DFT results

PET-OMAD-S+D3(BJ) (machine-learned potential) predicts that CdI2-type NiO₂ (under uniaxial strain of -0.8% in the [11̄00] direction) has an atomic volume of 10 A^3/atom.